Simulation summary

| crystal | space group | case | functional | result |
|---|---|---|---|---|
| B5N3PAs | Imm2 | +0.75% shear strain between [001] and [100] | GFN1-xTB (tight binding) | strain-induced change in total energy 0.340 meV/atom; shear stress τ 1.732 GPa |
| C | R-3m | +3.6% uniaxial strain along [0001] | rVV10 | strain-induced change in total energy 0.990 meV/atom; uniaxial stress (tension positive) 1.398 GPa |
| tetragonal O1 Zn1 | I4cm, tetragonal | -3% biaxial strain in the (110) plane | CHGNet 0.3.0 (machine-learned potential) | strain-induced change in total energy 13.75 meV/atom; ⟨σ∥⟩ (tension positive) -5.419 GPa |
| GeSi2 | Imma | +0.5% uniaxial strain along [010] | GGA-PBEsol | strain-induced change in total energy 0.226 meV/atom; uniaxial stress (tension positive) 0.737 GPa |
| HfS | I41md | -2% biaxial strain in the (001) plane | r²SCAN+SOC | strain-induced change in total energy 14.56 meV/atom; ⟨σ∥⟩ (tension positive) -7.017 GPa |
| tetragonal Ag1 In1 O4 Zn2 | I4̄2m, tetragonal | -1% uniaxial strain along [110] | r²SCAN+D4+SOC | strain-induced change in total energy 0.310 meV/atom; uniaxial stress (tension positive) -0.730 GPa |
| orthorhombic As1 Cd1 P1 Sn1 | I2₁2₁2₁, orthorhombic | -2% biaxial strain in the (100) plane | r²SCAN | strain-induced change in total energy 5.473 meV/atom; ⟨σ∥⟩ (tension positive) -1.667 GPa |
| tetragonal Al1 Be1 Ga1 Te4 | I4̄, tetragonal | +1.6% biaxial strain in the (001) plane | r²SCAN | strain-induced change in total energy 2.945 meV/atom; ⟨σ∥⟩ (tension positive) 0.984 GPa |
| orthorhombic ordered Ge₀.₂₅Si₀.₇₅ | Pmma, orthorhombic | +2% uniaxial strain along [100], other dimensions held | LDA | strain-induced change in total energy 4.415 meV/atom; uniaxial stress (tension positive) 3.446 GPa |
| tetragonal ordered Hf₀.₅Ti₀.₅O₂ | I4₁md, tetragonal | +3.6% uniaxial strain along [001], other dimensions held | r²SCAN | strain-induced change in total energy 21.79 meV/atom; uniaxial stress (tension positive) 16.14 GPa |
| trigonal F6 Tl2 Zr1 | P3̄m1, trigonal | +1% biaxial strain in the (0001) plane | r²SCAN | strain-induced change in total energy 0.533 meV/atom; ⟨σ∥⟩ (tension positive) 0.490 GPa |
| monoclinic Ba1 P3 | C2/m, monoclinic | +1% biaxial strain in the (100) plane | r²SCAN | strain-induced change in total energy 1.258 meV/atom; ⟨σ∥⟩ (tension positive) 0.864 GPa |
| rock-salt GaN | Fm-3m | +2% uniaxial strain along [001] | GGA-PBEsol | strain-induced change in total energy 2.636 meV/atom; uniaxial stress (tension positive) 4.453 GPa |
| monoclinic Br4 Hf1 I2 Rb2 | C2/m, monoclinic | +1.2% uniaxial strain along [010] | PET-OMat-S (machine-learned potential) | strain-induced change in total energy 0.199 meV/atom; uniaxial stress (tension positive) 0.122 GPa |
| Ga4CO4 | I-4 | +1% uniaxial strain along [110] | r²SCAN | strain-induced change in total energy 0.511 meV/atom; uniaxial stress (tension positive) 1.281 GPa |
| NiTi martensite | - | -1% uniaxial strain along [100] | PET-OMAD-S (machine-learned potential) | strain-induced change in total energy 0.496 meV/atom; uniaxial stress (tension positive) -1.179 GPa |